When an O atom (bonded to 3 In and 1 Zn at 1.94 to 2.36 Å) in amorphous InGaZnO_x (In/Ga/Zn molar ratio 5/1/3) (sample 5, generated by quenching, no defect introduced) is calculated with HSE06 on r2SCAN geometries (remark: such values missed their lab check; a learned potential made the glass), the C_Q (e²qQ/h) of ¹⁷O is 2.35 MHz.
We ran DFT (r2SCAN) on an O atom (bonded to 4 In; 3.95 Å from the defect) at an O vacancy (charge 0; the missing O was bonded to 3 In; nearest metals In at 1.7 Å, In at 1.8 Å, In at 2.1 Å, In at 3.5 Å and In at 3.8 Å) in amorphous In-Zn-O with In:Zn = 5:1 (remark: such values missed their lab check; a learned potential made the glass; it may ionize in a larger cell) and found that its C_Q (e²qQ/h) of ¹⁷O is 1.75 MHz and its asymmetry parameter of the nuclear quadrupole interaction is 0.65.
When an O atom (bonded to 1 In and 2 Ga at 1.86 to 2.21 Å) in amorphous InGaZnO_x (In/Ga/Zn molar ratio 3/2/1) (sample 4, generated by quenching, no defect introduced) is calculated with HSE06 on r2SCAN geometries (remark: such values missed their lab check; a learned potential made the glass), the C_Q (e²qQ/h) of ¹⁷O is 5.33 MHz.
When an O atom (bonded to 4 In; 3.89 Å from the defect) at an O vacancy with one H 3.2 Å away (charge -1; as H on metal; the missing O was bonded to 4 In; the metals nearest to the vacant site are In at 1.8 Å, In at 1.8 Å, In at 2.4 Å, In at 3.8 Å and In at 3.8 Å) in amorphous In-Ga-O with In:Ga = 3:1 is calculated with HSE06 on r2SCAN geometries (remark: such values missed their lab check; a learned potential made the glass; metals trap two of the electrons, and in HSE06 such forms are almost never as stable as charge +1; the sign means little, as η is near 1), the C_Q (e²qQ/h) of ¹⁷O is 2.25 MHz.
We ran HSE06 on r2SCAN geometries on an O atom (bonded to 2 Ga and 1 Zn at 1.81 to 1.97 Å) in amorphous Ga-Zn-O with Ga:Zn = 1:1 (sample 4, generated by quenching, no defect introduced) (remark: such values missed their lab check; a learned potential made the glass) and found that its C_Q (e²qQ/h) of ¹⁷O is 5.20 MHz.
We ran DFT (r2SCAN) on an O atom (bonded to 2 In and 2 Zn; 3.08 Å from the defect) at an O vacancy (charge 0; the missing O was bonded to 1 In and 3 Zn; nearest metals In at 1.9 Å, Zn at 2.0 Å, Zn at 2.3 Å, Zn at 2.4 Å and In at 2.9 Å) in amorphous In-Zn-O with In:Zn = 1:1 (remark: such values missed their lab check; a learned potential made the glass; it may ionize in a larger cell) and found that its C_Q (e²qQ/h) of ¹⁷O is 3.00 MHz and its asymmetry parameter of the nuclear quadrupole interaction is 0.79.
When an O atom (bonded to 4 In; 3.23 Å from the defect) at an O vacancy with one H 2.9 Å away (charge -1; as H on metal; the missing O was bonded to 2 In, 1 Ga and 1 Zn; the metals nearest to the vacant site are In at 1.4 Å, Ga at 1.7 Å, In at 2.5 Å, Zn at 2.5 Å and In at 3.6 Å) in amorphous In-Ga-Zn oxide (In:Ga:Zn = 3:1:1) is calculated with DFT (r2SCAN) (remark: such values missed their lab check; a learned potential made the glass; metals trap two of the electrons, and in HSE06 such forms are almost never as stable as charge +1), the C_Q (e²qQ/h) of ¹⁷O is 4.96 MHz and the asymmetry parameter of the nuclear quadrupole interaction is 0.33.
We ran DFT (r2SCAN) on an O atom (bonded to 2 Ga and 1 Zn; 3.64 Å from the defect) at an O vacancy holding one H (charge +1; as H on metal; the missing O was bonded to 2 Ga and 1 Zn; nearest metals Ga at 1.8 Å, Zn at 2.1 Å, Ga at 2.7 Å, Ga at 3.6 Å and Ga at 3.6 Å) in amorphous Ga-Zn oxide (Ga:Zn = 2:1) (remark: such values missed their lab check; a learned potential made the glass) and found that its C_Q (e²qQ/h) of ¹⁷O is 6.09 MHz and its asymmetry parameter of the nuclear quadrupole interaction is 0.45.
When an O atom (bonded to 4 In; 2.56 Å from the defect) at interstitial H (charge -1; as H on metal; nearest metals In at 2.0 Å, In at 2.1 Å, In at 2.4 Å, In at 2.8 Å and In at 3.3 Å) in amorphous In2O3 is calculated with HSE06 on r2SCAN geometries (remark: such values missed their lab check; a learned potential made the glass; usually not the lowest form at this charge), the C_Q (e²qQ/h) of ¹⁷O is 2.33 MHz.
When an O atom (bonded to 2 In, 1 Ga and 1 Zn; 3.49 Å from the defect) at an O vacancy holding one H (charge +1; as H on metal; the missing O was bonded to 2 Ga and 1 Zn; nearest metals Ga at 1.7 Å, Ga at 1.7 Å, Zn at 2.6 Å, Ga at 3.5 Å and Zn at 3.5 Å) in amorphous InGaZnO_x (In/Ga/Zn molar ratio 2/3/1) is calculated with HSE06 on r2SCAN geometries (remark: such values missed their lab check; a learned potential made the glass; includes a lasting rearrangement of the glass), the C_Q (e²qQ/h) of ¹⁷O is -0.84 MHz.
We ran HSE06 on r2SCAN geometries on an O atom (bonded to 1 In and 3 Ga; 3.99 Å from the defect) at an O vacancy holding one H (charge +1; as H on metal; the missing O was bonded to 1 In and 2 Ga; nearest metals Ga at 1.8 Å, Ga at 1.9 Å, In at 2.1 Å, Ga at 3.0 Å and Ga at 3.3 Å) in amorphous In-Ga-O with In:Ga = 1:2 (remark: such values missed their lab check; a learned potential made the glass) and found that its C_Q (e²qQ/h) of ¹⁷O is 2.29 MHz.
When an O atom (bonded to 3 Ga and 1 Zn; to 2 Ga and 2 Zn without the defect; 3.73 Å from the defect) at interstitial H (charge -1; as a hydroxyl; nearest metals Ga at 2.3 Å, Ga at 2.4 Å, Ga at 2.6 Å, Ga at 2.7 Å and Zn at 3.1 Å) in amorphous Ga-Zn-O with Ga:Zn = 5:1 is calculated with DFT (r2SCAN) (remark: such values missed their lab check; a learned potential made the glass; metals trap two of the electrons), the C_Q (e²qQ/h) of ¹⁷O is -3.80 MHz and the asymmetry parameter of the nuclear quadrupole interaction is 0.76.
When an O atom (bonded to 4 In; 3.13 Å from the defect) at an O vacancy holding one H (charge +1; as H on metal; the missing O was bonded to 3 In; nearest metals In at 1.7 Å, In at 2.0 Å, In at 3.3 Å, Zn at 3.5 Å and In at 3.6 Å) in amorphous In-Zn-O with In:Zn = 2:1 is calculated with DFT (r2SCAN) (remark: such values missed their lab check; a learned potential made the glass; includes a lasting rearrangement of the glass), the C_Q (e²qQ/h) of ¹⁷O is 2.28 MHz and the asymmetry parameter of the nuclear quadrupole interaction is 0.82.
We ran DFT (r2SCAN) on an O atom (bonded to 3 In and 1 Ga; 2.95 Å from the defect) at an O vacancy holding one H (charge -1; as H on metal; the missing O was bonded to 4 In; nearest metals In at 2.0 Å, In at 2.2 Å, In at 2.4 Å, In at 2.6 Å and Ga at 3.4 Å) in amorphous In-Ga-O with In:Ga = 2:1 (remark: such values missed their lab check; a learned potential made the glass; it may ionize in a larger cell; metals trap two of the electrons, and in HSE06 such forms are almost never as stable as charge +1; includes a lasting rearrangement of the glass) and found that its C_Q (e²qQ/h) of ¹⁷O is 3.42 MHz and its asymmetry parameter of the nuclear quadrupole interaction is 0.58.
We ran HSE06 on r2SCAN geometries on an O atom (bonded to 2 In and 1 Ga at 1.86 to 2.16 Å) in amorphous InGaZnO_x (In/Ga/Zn molar ratio 1/4/1) (sample 7, generated by quenching, no defect introduced) (remark: such values missed their lab check; a learned potential made the glass) and found that its C_Q (e²qQ/h) of ¹⁷O is 5.79 MHz.
We ran LAK on r2SCAN geometries on an O atom (bonded to 4 Zn; 3.09 Å from the defect) at an O vacancy with one H 4.0 Å away (charge +1; as H on metal; the missing O was bonded to 1 In and 2 Zn; the metals nearest to the vacant site are Zn at 1.8 Å, In at 2.2 Å, Zn at 2.3 Å, In at 2.8 Å and Ga at 3.1 Å) in amorphous InGaZnO4 generated with a cooling rate of 270 K/ps (remark: such values missed their lab check; a learned potential made the glass; includes a lasting rearrangement of the glass) and found that its C_Q (e²qQ/h) of ¹⁷O is 3.77 MHz.
We ran LAK on r2SCAN geometries on an O atom (bonded to 2 In, 1 Ga and 1 Zn; 3.91 Å from the defect) at interstitial H (charge -1; as H on metal; nearest metals Zn at 1.7 Å, Zn at 1.7 Å, In at 3.2 Å, In at 3.2 Å and Zn at 3.5 Å) in amorphous In-Ga-Zn oxide (In:Ga:Zn = 2:1:2) (remark: such values missed their lab check; a learned potential made the glass; usually not the lowest form at this charge) and found that its C_Q (e²qQ/h) of ¹⁷O is -3.48 MHz.
We ran DFT (r2SCAN) on an O atom (bonded to 1 Ga and 3 Zn at 1.89 to 2.46 Å) in amorphous Ga-Zn-O with Ga:Zn = 1:5 (sample 4, generated by quenching, no defect introduced) (remark: such values missed their lab check; a learned potential made the glass) and found that its C_Q (e²qQ/h) of ¹⁷O is 4.00 MHz and its asymmetry parameter of the nuclear quadrupole interaction is 0.43.
We ran HSE06 on r2SCAN geometries on an O atom (bonded to 2 Ga and 2 Zn; 3.66 Å from the defect) at an O vacancy (charge 0; the missing O was bonded to 1 Ga and 3 Zn; nearest metals Zn at 1.5 Å, Ga at 2.2 Å, Zn at 2.4 Å, Zn at 2.6 Å and Ga at 3.1 Å) in amorphous InGaZnO_x (In/Ga/Zn molar ratio 1/3/6) (remark: such values missed their lab check; a learned potential made the glass; it may ionize in a larger cell) and found that its C_Q (e²qQ/h) of ¹⁷O is 3.75 MHz.
We ran DFT (r2SCAN) on an O atom (bonded to 1 In and 3 Ga; 3.46 Å from the defect) at an O vacancy (charge 0; the missing O was bonded to 2 In and 2 Ga; nearest metals Ga at 1.0 Å, Ga at 2.2 Å, In at 2.2 Å, In at 2.8 Å and Ga at 3.2 Å) in amorphous In-Ga-O with In:Ga = 1:5 (remark: such values missed their lab check; a learned potential made the glass) and found that its C_Q (e²qQ/h) of ¹⁷O is 3.79 MHz and its asymmetry parameter of the nuclear quadrupole interaction is 0.08.
When an O atom (bonded to 2 In and 2 Zn; 3.05 Å from the defect) at an O vacancy holding one H (charge -1; as H on metal; the missing O was bonded to 1 In, 1 Ga and 2 Zn; nearest metals In at 1.7 Å, Zn at 2.1 Å, Zn at 2.2 Å, Ga at 2.6 Å and Ga at 3.5 Å) in amorphous InGaZnO_x (In/Ga/Zn molar ratio 1/1/2) is calculated with DFT (r2SCAN) (remark: such values missed their lab check; a learned potential made the glass; metals trap two of the electrons, and in HSE06 such forms are almost never as stable as charge +1), the C_Q (e²qQ/h) of ¹⁷O is 1.67 MHz and the asymmetry parameter of the nuclear quadrupole interaction is 0.89.
When an O atom (bonded to 2 In and 1 Zn at 1.96 to 2.14 Å) in amorphous In-Zn-O with In:Zn = 1:5 (sample 3, generated by quenching, no defect introduced) is calculated with DFT (r2SCAN) (remark: such values missed their lab check; a learned potential made the glass), the C_Q (e²qQ/h) of ¹⁷O is 5.38 MHz and the asymmetry parameter of the nuclear quadrupole interaction is 0.25.
When an O atom (bonded to 3 In and 1 Zn at 1.95 to 2.44 Å) in amorphous InGaZnO_x (In/Ga/Zn molar ratio 5/1/6) (sample 7, generated by quenching, no defect introduced) is calculated with HSE06 on r2SCAN geometries (remark: such values missed their lab check; a learned potential made the glass), the C_Q (e²qQ/h) of ¹⁷O is 4.03 MHz.
We ran HSE06 on r2SCAN geometries on an O atom (bonded to 2 In and 1 Ga at 1.83 to 2.12 Å) in amorphous In-Ga-O with In:Ga = 1:1 (sample 6, generated by quenching, no defect introduced) (remark: such values missed their lab check; a learned potential made the glass) and found that its C_Q (e²qQ/h) of ¹⁷O is -2.22 MHz.
When an O atom (bonded to 2 In and 2 Zn; 3.08 Å from the defect) at an O vacancy with one H 2.9 Å away (charge -1; as H on metal; the missing O was bonded to 4 Zn; the metals nearest to the vacant site are Zn at 1.5 Å, Zn at 1.6 Å, Zn at 1.8 Å, Zn at 2.3 Å and Zn at 3.2 Å) in amorphous In-Zn-O with In:Zn = 1:2 is calculated with DFT (r2SCAN) (remark: such values missed their lab check; a learned potential made the glass; it may ionize in a larger cell; metals trap two of the electrons, and in HSE06 such forms are almost never as stable as charge +1; the sign means little, as η is near 1), the C_Q (e²qQ/h) of ¹⁷O is 2.08 MHz and the asymmetry parameter of the nuclear quadrupole interaction is 0.97.
When an O atom (bonded to 1 In and 2 Ga; 3.75 Å from the defect) at an O vacancy (charge +2; the missing O was bonded to 1 In and 2 Ga; nearest metals In at 2.2 Å, Ga at 2.4 Å, Ga at 2.8 Å, Ga at 2.9 Å and Zn at 3.0 Å) in amorphous InGaZnO_x (In/Ga/Zn molar ratio 1/3/2) is calculated with LAK on r2SCAN geometries (remark: such values missed their lab check; a learned potential made the glass), the C_Q (e²qQ/h) of ¹⁷O is 5.08 MHz.
When an O atom (bonded to 1 In and 2 Ga; to 2 In and 2 Ga without the defect; 3.22 Å from the defect) at interstitial H (charge +1; as a hydroxyl; nearest metals Ga at 2.3 Å, Ga at 2.4 Å, In at 2.8 Å, Ga at 2.9 Å and In at 3.0 Å) in amorphous InGaZnO_x (In/Ga/Zn molar ratio 1/2/1) is calculated with LAK on r2SCAN geometries (remark: such values missed their lab check; a learned potential made the glass; includes a lasting rearrangement of the glass), the C_Q (e²qQ/h) of ¹⁷O is 4.80 MHz.
We ran HSE06 on r2SCAN geometries on an O atom (bonded to 1 In and 3 Zn; 3.26 Å from the defect) at an O vacancy holding one H (charge +1; as H on metal; the missing O was bonded to 4 Zn; nearest metals Zn at 1.9 Å, Zn at 2.0 Å, Zn at 2.0 Å, Zn at 3.0 Å and Zn at 3.5 Å) in amorphous In-Zn-O with In:Zn = 1:3 (remark: such values missed their lab check; a learned potential made the glass) and found that its C_Q (e²qQ/h) of ¹⁷O is 3.09 MHz.
We ran LAK on r2SCAN geometries on an O atom (bonded to 1 In, 1 Ga and 1 Zn; 2.93 Å from the defect) at an O vacancy holding two H (charge 0; as two H on metals; the missing O was bonded to 2 In and 2 Zn; nearest metals In at 2.2 Å, In at 2.2 Å, Zn at 2.4 Å, Zn at 3.1 Å and Zn at 3.1 Å) in amorphous InGaZnO_x (In/Ga/Zn molar ratio 2/1/3) (remark: such values missed their lab check; a learned potential made the glass) and found that its C_Q (e²qQ/h) of ¹⁷O is 4.59 MHz.
We ran DFT (r2SCAN) on an O atom (bonded to 4 In at 2.07 to 2.34 Å) in amorphous InGaZnO_x (In/Ga/Zn molar ratio 10/1/1) (sample 7, generated by quenching, no defect introduced) (remark: such values missed their lab check; a learned potential made the glass) and found that its C_Q (e²qQ/h) of ¹⁷O is -2.81 MHz and its asymmetry parameter of the nuclear quadrupole interaction is 0.73.